First-principles data

crystal & symmetry & case & functional & mean atomic volume [Å³/atom] \\
\hline
Ru$_3$Mo & Pm-3m & - & GGA-PBE & 14 \\
Si$_5$CGe$_4$ & R3m & under biaxial strain of +1% in the (0001) plane & SevenNet-0 (machine-learned potential) & 20 \\